DFT results

## a free-standing (100) film of 8 cation layers cut from polar orthorhombic (Pca21) ZrO2, polar axis c, with 2 × (O replaced by 2 F) on each face per 26 Å² cell
r²SCAN+rVV10 results
remark: not checked against measurements
mean cation Bader charge QB in cation layer 1 from the surface, averaged over the upper and lower faces: 2.77 e
mean cation Bader charge QB in cation layer 2 from the surface, averaged over the upper and lower faces: 2.68 e
mean cation Bader charge QB in cation layer 3 from the surface, averaged over the upper and lower faces: 2.68 e
mean cation Bader charge QB in cation layer 4 from the surface, averaged over the upper and lower faces: 2.68 e

## slab model of the orthorhombic Pca21 HfO2 (111) surface (free-standing, 3 cation layers), polar axis c, with 1 × (F⁻ added on the positive face and O replaced by F on the negative face) per 45 Å² cell
r²SCAN+rVV10 results
remark: not checked against measurements
average cation Bader charge in cation layer 1 (counted from the positive polar surface): 2.66 e
average cation Bader charge in cation layer 2 (counted from the positive polar surface): 2.67 e
average cation Bader charge in cation layer 3 (counted from the positive polar surface): 2.65 e

## slab model of the orthorhombic Pca21 Hf0.5Zr0.5O2 (001) surface (free-standing, 2 cation layers), polar axis c, Hf and Zr in alternate planes, with 2 H2O taken up on each face per 26 Å² cell
r²SCAN+rVV10 results
remark: not checked against measurements; it may have no barrier to the lower form; only metastable
average cation Bader charge in cation layer 1 (counted from the positive polar surface): 2.68 e
average cation Bader charge in cation layer 2 (counted from the positive polar surface): 2.71 e